Calculated properties

CuLaO3 (space group P2_1/c) by GGA-PBEsol → transverse sound velocity vt of the polycrystalline aggregate 2.346 km s⁻¹, Debye temperature from elastic wave velocities 318.7 K
YBa3Sb3 (space group C2/c), calcium on the barium site (4-fold site), 1 in every 12 substituted by SevenNet-l3i5+D3(BJ) (machine-learned potential) → ΔE_sub 0.19 eV
PtTiSTe3 (space group P3m1), neutral platinum on the titanium site, 24-atom supercell by r2SCAN+rVV10 → density of electronic states g(E) within roughly 0.4 eV on either side of the Fermi level 0.398 states/eV per atom, spin polarization ratio near the Fermi energy 15.82 %, max. atomic spin moment ms 0.158 Bohr magnetons
Mo3TaTi(010) surface (space group Fmm2), 9.1 Å thick film by HSE (remark: doubtful: it includes the strain energy of another functional's geometry) → γ_surf 2.71 J/m2
Sn8AgCuCo4 (space group C2/m) by MACE-MPA-0 (machine-learned potential) → isotropic shear modulus μ (Hill approximation) 37.19 GPa, modulus of elasticity (Hill average) 97.54 GPa, largest normal-mode wavenumber at the simulation cell's Brillouin-zone center 208.7 cm^-1, Co2CuSn4–Co2AgSn4 mixing energy (R-3m endmembers as reference) 7.783 meV per atom, Poisson's ratio (Voigt–Reuss–Hill average) 0.311, longitudinal sound velocity vl (polycrystalline) 4.057 km s⁻¹
Cu2Al (space group P-3m1) by r²SCAN → a 4.115 Å, c lattice constant 5.044 Å, ρ_calc 6.916 g/cm^3, mean nearest-neighbour (NN) spacing 2.493 Å, shortest interatomic distance 2.479 Å
V2TiN (space group P4/nmm), neutral nitrogen vacancy defect, 32-atom supercell by r2SCAN+rVV10 → density of electronic states g(E) within roughly 0.4 eV on either side of the Fermi level 0.855 states/eV per atom
TlAl3Au4Ti4 (space group P-43m) by GGA-PBEsol → compression modulus 126 GPa